Measurements on SiO2 (cristobalite) find a cohesive energy of 6.3739 eV per atom. Measurements on SiO2 (hexagonal quartz-like) find a density of 2.65 g/cm³. Within r2SCAN meta-GGA, silica (Pnma) is found to have a ρ<sub>calc</sub> of 3.96 g cm⁻³, an energy above the lowest-energy combination of other phases of 215 meV/atom and a cohesive energy of 6.26 eV per atom.

CuRuO4 (Cmmm) was studied in r²SCAN+rVV10, where its magnetization M equals 0.00 μB per atom.

ZrMnSn (P4/nmm) was studied in r2SCAN meta-GGA, where its magnetization M equals 1.18 μB per atom.

Ga<sub>2</sub>HfO<sub>3</sub> (P2<sub>1</sub>/c) was studied in r2SCAN meta-GGA, where its cell volume per atom equals 13.3 Å³/atom.

Within r²SCAN+rVV10, CuTaWO<sub>7</sub> (C2/c) is found to have a magnetization M of 0.00 μB per atom.

ZnTi2GeS6 (Pnma) was studied in r²SCAN+rVV10, where its enthalpy of formation equals -1.14 eV per atom.

C<sub>21</sub>N (P-1) was studied in r²SCAN+rVV10, where its B<sub>0</sub> equals 166 GPa.

Within r²SCAN+rVV10, ZnGe2Sb2 (C2/m) is found to have a cell volume per atom of 27.1 Å³/atom.

Within r2SCAN meta-GGA, Sc<sub>5</sub>C<sub>3</sub>As (Cmcm) is found to have an energy above the lowest-energy combination of other phases of 18 meV/atom and a DOS at E<sub>F</sub> of 0.17 per eV per atom.

Within r²SCAN+rVV10, DyAl<sub>2</sub>PBr<sub>6</sub> (P2/c) is found to have a ρ<sub>calc</sub> of 3.86 g cm⁻³ and an energy above the lowest-energy combination of other phases of 100 meV/atom.

Within r²SCAN+rVV10, β-germanium diselenide (P2<sub>1</sub>/c) is found to have a magnetization M of 0.00 μB per atom.

Cd<sub>2</sub>Sc<sub>2</sub>O<sub>5</sub> (Imma) was studied in r2SCAN meta-GGA, where its magnetization M equals 0.00 μB per atom.

BaAs2O6 (P4132) was studied in r2SCAN meta-GGA, where its enthalpy of formation equals -1.86 eV per atom.

Li<sub>3</sub>Mo<sub>4</sub>O<sub>5</sub>N<sub>3</sub> (C2/m) was studied in r²SCANh, where its cell volume per atom equals 9.7 Å³/atom.

Li<sub>25</sub>MnO<sub>13</sub> (C2/m) was studied in HSE06 hybrid DFT, where its maximum local moment m<sub>max</sub> equals 3.19 Bohr magnetons, its spontaneous magnetization equals 0.14 T and its energy gain of the FM state over the most stable alternative spin configuration equals 0.0 meV per magnetic atom.

Within r2SCAN meta-GGA, Ba<sub>2</sub>InF<sub>7</sub> (C2/c) is found to have a magnetization M of 0.00 μB per atom.

Cu<sub>2</sub>GeO<sub>5</sub> (Pm) was studied in r2SCAN meta-GGA (remark: the magnetic order is undecided), where its magnetization M equals 0.05 μB per atom.

Mg<sub>7</sub>NiO<sub>8</sub> (P4/mmm) was studied in r²SCAN+U, where its magnetization M equals 0.00 μB per atom.

Within r²SCAN+rVV10, NiBTe<sub>3</sub> (R-3) is found to have a magnetization M of 0.00 μB per atom.

Ba2Ru2ZnSb4 (P-4m2) was studied in r2SCAN meta-GGA, where its enthalpy of formation equals -0.57 eV per atom.

Ta3NiH4 (R3c) was studied in r2SCAN meta-GGA, where its B<sub>0</sub> equals 202 GPa.

Within r2SCAN meta-GGA, Pd<sub>2</sub>AuGaO<sub>5</sub> (P2/m) is found to have a magnetization M of 0.00 μB per atom.

CrMn<sub>3</sub>Al<sub>2</sub>B<sub>4</sub> (Pmm2) was studied in r2SCAN meta-GGA, where its G equals 156 GPa and its E-modulus equals 355 GPa.

Within r2SCAN meta-GGA, the (010) Y<sub>12</sub>MnCo<sub>4</sub>Pb surface (Immm) (remark: perhaps lowered by a distortion) is found to have a γ<sub>surf</sub> of 1.25 J/m^2.

Within r²SCAN+rVV10, Re(NH<sub>3</sub>)<sub>2</sub>O(OH)<sub>2</sub> (P1) is found to have a ρ<sub>calc</sub> of 4.64 g cm⁻³, an energy above the lowest-energy combination of other phases of 57 meV/atom and a cohesive energy of 3.95 eV per atom.

the (211) AgCuZnGeTe<sub>4</sub> surface (I-4) was studied in r²SCAN+rVV10, where its γ<sub>surf</sub> equals 0.47 J/m^2.

Within r2SCAN meta-GGA, Ti<sub>2</sub>V<sub>5</sub>Al (P4/mmm) is found to have an energy above the lowest-energy combination of other phases of 16 meV/atom, a cohesive energy of 4.71 eV per atom and a DOS at E<sub>F</sub> of 0.29 per eV per atom.

Within r2SCAN meta-GGA, the (01-15) CoAuO<sub>2</sub> surface (R-3m) (non-spin-polarized) is found to have a γ<sub>surf</sub> of 1.52 J/m^2.

LaF (I4/mmm) was studied in r2SCAN meta-GGA (remark: the magnetic order is undecided), where its magnetization M equals 0.14 μB per atom.

Within r2SCAN meta-GGA, La<sub>4</sub>CoFeTi<sub>2</sub>Ge<sub>2</sub>N<sub>6</sub> (P-4m2) is found to have a ρ<sub>calc</sub> of 6.49 g cm⁻³, an energy above the lowest-energy combination of other phases of -59 meV/atom, a cohesive energy of 5.79 eV per atom and a DOS at E<sub>F</sub> of 0.19 per eV per atom.

Within r²SCANh, Fr<sub>3</sub>(TeO<sub>3</sub>)I (P3) is found to have a calculated E<sub>g</sub> of 4.62 eV.

Cs<sub>2</sub>SrSnI<sub>6</sub> (Pmn2<sub>1</sub>) was studied in r2SCAN meta-GGA, where its enthalpy of formation equals -1.47 eV per atom.